Simulation summary

crystal, space group, case, functional, remark, density of states within about 0.2 eV of the Fermi level [states/eV per atom], spin polarisation near the Fermi level [%]
NiHI, P63/mmc, in the VHI lattice, DFT-r2SCAN, doubtful, 0.701, -55.97